carbon (C) in No. 227 (in tension along [110], other stresses relaxed) was studied in DFT (r2SCAN) (remark: past the first instability in r2SCAN), where its distance between the C-C neighbours that the load stretches most (at 20% tensile strain) equals 1.757 Å, its distance between the C-C neighbours that the load stretches most (at 22.5% tensile strain) equals 1.787 Å, its distance between the C-C neighbours that the load stretches most (at 25% tensile strain) equals 1.818 Å, its distance between the C-C neighbours that the load stretches most (at 27.5% tensile strain) equals 1.849 Å and its distance between the C-C neighbours that the load stretches most (at 30% tensile strain) equals 1.881 Å.